First-principles data

When the reaction O-H* + Hf(MeCp)2Me(OMe) → O-Hf(MeCp)2(OMe)* + CH4 (Hf(MeCp)2Me(OMe) = methoxo(methyl)bis(methylcyclopentadienyl)hafnium) at a full inhibitor layer of ethanol (bound by EtOH + OH* → C2H5O* + H2O; 5.9 per nm²), less one molecule per cell, on amorphous HfO₂ with 6.7 OH per 100 Å² of surface (1.19 nm² periodic slab, gas held at 10 Pa) is calculated with transition-state theory on r2SCAN+rVV10 (remark: not checked against measurements; a spectator ligand has slipped on or left its metal; one patch of a glass that a learned potential made; with estimated vibrations), the Arrhenius activation energy of the reaction from the adsorbed state at 250 °C is 2.45 eV, the base-10 logarithm of the Arrhenius A factor for reaction from the adsorbed precursor state in s⁻¹ at 250 °C is 10.1, the log10 of the rate constant from the adsorbed state in s⁻¹ at 250 °C is -13.5, the log10 of the rate constant of the reverse reaction in s⁻¹ at 250 °C is -4.9 and the base-10 logarithm of the reactive sticking coefficient, 250 °C is -24.2.
When the reaction Ru(PhEt)(Et-chd) → Ru(PhEt)* + Et-chd (with further changes of bonds; Ru(PhEt)(Et-chd) = (1-ethyl-1,4-cyclohexadiene)(ethylbenzene)ruthenium) on α-cristobalite SiO2(101) with 4.9 single silanols per nm² (1.63 nm² cell, gas at 10 Pa) is calculated with transition-state theory on rev-vdW-DF2//r2SCAN+rVV10 (remark: this method missed its lab check on sticking probabilities; a lower path may exist; other bonds change too; the saddle covers only part of the step; the saddle may be that of another motion; with estimated vibrations), the Arrhenius activation energy of the reaction from the adsorbed state at 250 °C is 1.80 eV, the log10 of the rate constant from the adsorbed state in s⁻¹ at 250 °C is -4.6, the log10 of the rate constant of the reverse reaction in s⁻¹ at 250 °C is 8.7 and the base-10 logarithm of the reactive sticking coefficient, 250 °C is -16.5.
We ran transition-state theory on rev-vdW-DF2//r2SCAN+rVV10 on the reaction Hf(NEtMe)4 → C12H31HfN4* + H* (by C-H scission; Hf(NEtMe)4 = tetrakis(ethylmethylamido)hafnium) at a full inhibitor layer of aniline (bound by aniline → C6H6N* + ½ H2; 2.7 per nm²), less one molecule per cell, on clean (110) surface of tungsten (1.48 nm² periodic slab, gas held at 10 Pa) (remark: not checked against measurements; an unconfirmed saddle; with estimated vibrations) and found that its Arrhenius activation energy of the reaction from the adsorbed state at 250 °C is 0.35 eV, its log10 of the rate constant from the adsorbed state in s⁻¹ at 250 °C is 6.1, its log10 of the rate constant of the reverse reaction in s⁻¹ at 250 °C is 4.1 and its base-10 logarithm of the reactive sticking coefficient, 250 °C is -5.3.
When the reaction MoCl5 → MoCl4* + Cl* at a full inhibitor layer of iodoethane (bound by EtI → C2H5* + I*; 1.7 per nm²) on bare TiN(100) surface (1.78 nm² periodic slab, gas held at 10 Pa) is calculated with transition-state theory on rev-vdW-DF2//r2SCAN+rVV10 (remark: not checked against measurements; its electronic state is in doubt; the inhibitors move aside, over an unknown barrier; with estimated vibrations), the Arrhenius activation energy of the reaction from the adsorbed state at 400 °C is 0.99 eV, the log10 of the rate constant from the adsorbed state in s⁻¹ at 400 °C is 5.8, the log10 of the rate constant of the reverse reaction in s⁻¹ at 400 °C is 6.8 and the log10 of forward reaction events per site per second at 400 °C, disregarding the reverse reaction is 4.1.